First-principles data

Formula, Case, Functional, Result
S in the symmetric tilt Σ3(111)/[1-10] GB of fcc Ir, "lowest-energy site, one solute atom per 0.77 nm²", r²SCAN, distance from the S solute to the nearest Ir atom 2.34 Å; net atomic charge of the S solute (Bader) -0.19 e; Voronoi volume of the S solute 14.2 Å^3
S substituting for Al at the Σ3 (112)[1-10] symmetric tilt grain boundary in IrAl with the CsCl structure, "lowest-energy site, one solute atom per 0.88 nm²", r²SCAN, distance from the S solute to the nearest Ir atom 2.32 Å; distance from the S solute to the nearest Al atom 2.46 Å; net atomic charge of the S solute (Bader) -0.77 e; Voronoi volume of the S solute 14.4 Å^3